Calculated properties

Compound; Case; Theory; WBI(Ge–Ge_leaving); Intrinsic atomic orbital partial charge on the central germanium atom [e]; Leaving-germanium IAO charge [e]
second transition state in the aqueous cleavage of the Ge-Ge bond of GeH(OH)2-GeH3 (a cluster model of germanium) by HF with H3O⁺; "3 further explicit waters, etchant at 1 mol/L, its parts already together, associative path; at this point: Ge-Ge breaks"; ωB97M-V/SMD//B3LYP-D4; 0.11; 1.53; -0.38